Calculated properties

When Ca2HfO6Zr [P4/mmm] is calculated with DFT (LDA), the ΔE_f is -3.55 eV atom⁻¹.
We ran PBE0@PBE on BiK2O6Sb [R3] (-1.5% equibiaxial strain in (10-10)) and found that its calculated E_gap is 3.61 eV.
When rubidium hydrogen sulfate [P21/c] is calculated with HSE06@PBE, the calculated E_gap is 7.54 eV.
When CdO7Si2Sn [C2] (-1.5% equibiaxial strain in (001)) is calculated with DFT-PBEsol, the calculated direct gap E_g,dir is 2.711 eV.
When Al3O6Sc [Cm] ((100) biaxial strain, ε_∥ = +3.6%, ε_⊥ = 0) is calculated with rigid-ion Morse (force field), the strain energy per atom is 36.67 meV atom⁻¹ and the average in-plane stress (tensile positive) is 15.05 GPa.
We ran DFT-r2SCAN on HfO6Si2 [C222] and found that its calculated direct gap E_g,dir is 5.734 eV.
We ran DFT (LDA) on a two-dimensional structure of HfPtS2Se2 (+0.8% equibiaxial in-plane strain) and found that its electron effective mass m* is 0.38 m_e.
When LaScNb2O8 [C2] is calculated with DFT-PBEsol, the calculated direct gap E_g,dir is 3.358 eV.
We ran DFT-PBE on InScO3 [P63/mmc] and found that its lowest zone-center optical phonon frequency (negative if imaginary) is 68.80 1/cm.
We ran DFT-PBE on N2OSiTi [Cm] and found that its electron effective mass m* is 1.85 m_e.
When copper (+1.6% uniaxial deformation along [111]) is calculated with DFT-PBE, the mean density of states in a window of roughly ±0.2 eV centred on E_F is 0.292 states/eV per atom, the mean Fermi velocity ⟨v_F⟩ is 11.00 10⁵ m/s, the strain energy per atom is 1.663 meV atom⁻¹ and the uniaxial stress (tension positive) is 2.896 GPa.
When C4Ti5W3 [R3m] (+0.5% equibiaxial strain in (0001)) is calculated with PET-MAD-S 1.6 (machine-learned potential), the mean atomic volume is 12.8 Å3/atom.
We ran DFT (LDA) on Bi2Ru2O7 [Fd-3m] and found that its mean atomic volume is 12.0 Å3/atom.
When Ge2Ni3PdSi2 [Pm] (+0.75% equibiaxial strain in (010)) is calculated with DFT-PBE, the longest center-to-vertex distance in the Pd coordination polyhedron is 2.940 Å and the strain along the (010) plane normal is -1.076 %.
We ran DFT-PBEsol on CuAu-ordered Ga2SbAs [P-4m2] (+1.6% biaxial strain in the (100) plane) and found that its mean atomic volume is 26.3 Å3/atom.
We ran DFT-PBEsol on AsPSnZn [P3m1] and found that its unit-cell edge length a is 4.033 Å, its lattice parameter c is 6.707 Å, its calculated density is 5.098 g cm⁻³ and its mean nearest-neighbour distance is 2.450 Å.
When Gd2N3Ti [Immm] is calculated with SevenNet-0 (machine-learned potential) (remark: without LO-TO splitting), the maximum zone-center phonon frequency (no LO-TO splitting) is 475 1/cm.
When AlAsInP [R3m] is calculated with MACE-MPA-0 (machine-learned potential) (remark: without LO-TO splitting), the maximum zone-center phonon frequency (no LO-TO splitting) is 361 1/cm.
When ordered In0.5Al0.5Sb [P3m1] (fixed GaAlSb2 cell) is calculated with PET-OMAD-S (machine-learned potential) (remark: without LO-TO splitting), the maximum zone-center phonon frequency (no LO-TO splitting) is 334 1/cm.
When Cd5S2SeTe2 [R3m] (-0.75% uniaxial deformation along [0001]) is calculated with DFT (LDA), the strain energy per atom is 0.296 meV atom⁻¹ and the uniaxial stress (tension positive) is -0.450 GPa.
When hafnium silicate [I41/amd] (strained +2.25% in shear between [100] and [001]) is calculated with DFT-PBE, the lowest zone-center optical phonon frequency (negative if imaginary) is 144.3 1/cm.
When potassium lutetium sulfide [R-3m] (at a pressure of 1 GPa) is calculated with HSE06@PBE, the calculated direct gap E_g,dir is 4.298 eV.
We ran SevenNet-0 (machine-learned potential) on Co3Pd [Imm2] and found that its mean atomic volume is 12.2 Å3/atom.
When 2H-silicon carbide is calculated with MEAM (force field), the energy difference ΔE with respect to the Cm phase is -285.2 meV atom⁻¹.
When ordered Sn0.125Si0.875C [Cm] (-3% uniaxial deformation along [001]) is calculated with PET-OMat-S (machine-learned potential), the strain energy per atom is 12.39 meV atom⁻¹ and the uniaxial stress (tension positive) is -11.96 GPa.
We ran DFT-HSE06 on CdO4Sn3 [P4mm] and found that its calculated direct gap E_g,dir is 1.865 eV.
When Al3Cu2 [P-3m1] ((0001) biaxial strain, ε_∥ = +1.6%, ε_⊥ = 0) is calculated with EAM (force field), the strain energy per atom is 5.008 meV atom⁻¹ and the average in-plane stress (tensile positive) is 2.994 GPa.
When GeSiTaTi [Pmmm] is calculated with MACE-MPA-0 (machine-learned potential) (remark: without LO-TO splitting), the maximum zone-center phonon frequency (no LO-TO splitting) is 354 1/cm.
We ran DFT-HSE06 on a two-dimensional structure of ordered TiSe1.5S0.5 and found that its ionization potential is 6.74 eV.
We ran DFT-r2SCAN on CdF12Ni3Rb4 [R-3m] and found that its maximum spin magnetic moment on a single atom is 1.750 μ_B.
When SbTa [P63/mmc] is calculated with r2SCAN+rVV10, the mean density of states in a window of roughly ±0.2 eV centred on E_F is 1.345 states/eV per atom.
We ran r2SCAN+rVV10 on ZrS2 [P-3m1] (at 3 GPa) and found that its mean atomic volume is 21.3 Å3/atom.